Computed values

| compound | symmetry | system | functional | minimum P–P separation [Å] |
|---|---|---|---|---|
| Zr3PTe14 | #1 | dopants on mutually distant sites | r2SCAN+D3(BJ) | 4.815 |